CdZnS2 in Pmc21, S on Cd's site by r2SCAN with HSE06 band edges (remark: further charges may be stable) => (2+/+) defect level above the top of the valence band 0.03 eV, (2+/+) defect level below the bottom of the conduction band 2.59 eV, (+/0) defect level above the top of the valence band 0.74 eV, (+/0) defect level below the bottom of the conduction band 1.88 eV, (0/2−) defect level above the top of the valence band 1.82 eV, (0/2−) defect level below the bottom of the conduction band 0.79 eV
Hf3Ni4Bi4 in I-42m, interstitial H by hybrid DFT (HSE06) => (+/0) defect level above the top of the valence band 0.56 eV, (+/0) defect level below the bottom of the conduction band 0.00 eV
cubic Sc<sub>2</sub>O<sub>3</sub> in Ia-3, cubic, Mg<sub>Sc</sub>-Mg<sub>Sc</sub> by hybrid DFT (HSE06) (remark: the host may rearrange around Mg_Sc–Mg_Sc(+1)) => (+/0) defect level above the top of the valence band 0.68 eV, (+/0) defect level below the bottom of the conduction band 5.01 eV
beta-V2O5 in P21/m, Mo on V's site, site 2e at 0.74 0.25 0.22 by hybrid DFT (HSE06) (remark: further charges may be stable) => (+/0) defect level above the top of the valence band 2.42 eV, (+/0) defect level below the bottom of the conduction band 0.47 eV
cesium thulium zinc telluride (CsTmZnTe<sub>3</sub>) in Cmcm, orthorhombic, vanadium-for-zinc substitution by r2SCAN+rVV10 with HSE06 band edges (remark: 4f levels left out) => (+/0) defect level above the top of the valence band 0.64 eV, (+/0) defect level below the bottom of the conduction band 1.45 eV, (0/−) defect level above the top of the valence band 1.55 eV, (0/−) defect level below the bottom of the conduction band 0.54 eV
zinc-blende GaP in F-43m, O on P's site next to Si on Ga's site by DFT (r2SCAN) (remark: O_P–Si_Ga(-2) has rearranged away from the named sites) => (0/2−) defect level above the top of the valence band 1.61 eV
Si2N2O in Cmc21, C on N's site by PBE0 => (+/0) defect level above the top of the valence band 0.49 eV, (0/−) defect level above the top of the valence band 3.08 eV
aluminum germanide (Al<sub>6</sub>Ge<sub>5</sub>) in R-3c, rhombohedral, point defect Ga<sub>Ge</sub>, Wyckoff position 18e at (0.35, 0, 0.25) by DD-RSH-CAM => (0/−) defect level above the top of the valence band 0.00 eV, (0/−) defect level below the bottom of the conduction band 0.62 eV
strontium sulfide (SrS<sub>2</sub>) in I4/mcm, tetragonal, point defect N<sub>S</sub> by hybrid DFT (HSE06) => (+/0) defect level above the top of the valence band 0.46 eV, (+/0) defect level below the bottom of the conduction band 1.89 eV, (0/−) defect level above the top of the valence band 1.10 eV, (0/−) defect level below the bottom of the conduction band 1.25 eV
ceria (CeO<sub>2</sub>), point defect W<sub>i</sub> by hybrid DFT (HSE06) => (3+/2+) defect level above the top of the valence band 2.18 eV, (3+/2+) defect level below the bottom of the conduction band 1.33 eV
LaNbO4 in I41/a, Cl on O's site by hybrid DFT (HSE06) (remark: further charges may be stable) => (+/0) defect level above the top of the valence band 4.03 eV, (+/0) defect level below the bottom of the conduction band 1.75 eV
ThNI in P4/nmm, C on N's site by hybrid DFT (HSE06) (remark: further charges may be stable) => (3+/−) defect level above the top of the valence band 1.51 eV, (3+/−) defect level below the bottom of the conduction band 2.21 eV